Zn3Co2Mn in Cmmm, no. 65, ε_biax = +1% in the (001) plane, all other strains zero
functional: PBEsol
net magnetic moment: 0.9 μB/atom

FeHfF6 in R-3
functional: vdW-DF-cx
net magnetic moment: 0.5 μB/atom

Pt10FeNi in P2/m
functional: PBEsol+SOC
remark: not the ground state
net magnetic moment: 0.4 μB/atom

GdCuO3 in R-3c
functional: PBEsol
net magnetic moment: 1.4 μB/atom